DFT results

crystal & space group & system & functional & static permittivity, as AMSET was given it & polar phonon's effective energy [meV] \\
\hline
ordered BeTe$_{0.75}$Se$_{0.25}$ & I-42m, No. 121 & temperature: 900, bands: hse06, carriers: electrons, doping: 19 & phonons at Γ and the response to a field (r²SCAN+rVV10) & 8.1 & 63 \\